[r2SCAN and r2SCAN+rVV10] Cd7ZnTe8 (F-43m): static dielectric constant = 10.5
[r²SCAN] maricite-type AgMgVO4: static dielectric constant = 18.5
[r2SCAN and r2SCAN+rVV10] rock-salt CsH (Fm-3m): static dielectric constant = 8.1
[r²SCAN] Pd2In2O7 pyrochlore: static dielectric constant = 15.4